Calculations on Ta₂W₃N₅ in P6̄m2 with r2SCAN+D3(BJ)-ATM yield an energy of formation of -0.65 eV/atom. With DFT-r2SCAN, we obtain for Au₃NbSeTe₃ in R3m a density of 7.893 g/cm³, a mean distance to the nearest neighbour of 2.617 Å, a lattice constant a of 8.706 Å, a lattice constant c of 11.02 Å and a mean distance from the Au site to its 6 nearest neighbours of 2.830 Å. With HISS, we obtain for Mg₈SeSTe₆ in Pm (uniaxially strained by +2% along [010]) a volume of 31.2 Å³/atom. With v2-sregTM, we obtain for cubic rubidium hexafluorosilicate in Fm3̄m a theoretical band gap of 7.18 eV. With WC, we obtain for MgSbAs in Pna2₁ a hole mass (harmonic mean over directions) of 0.454 m_e and an energy of mixing from MgSb2 and MgAs2 in the Pna21 structure of 3.047 meV/atom. Calculations on Sr₂ThLi₂Se₅ in C2/m with DFT-PBEsol yield a mean electron mass of 0.50 m_e. With DFT (LDA), we obtain for YOs2Si2 in I4/mmm a density of states within about 0.4 eV of the Fermi level of 0.569 states/eV per atom. Calculations on AgCuAl₂O₄ in P6̄m2 (-2.4% (0001) biaxial strain) with DFT-r2SCAN yield a strain normal to the (0001) plane of 0.669 %.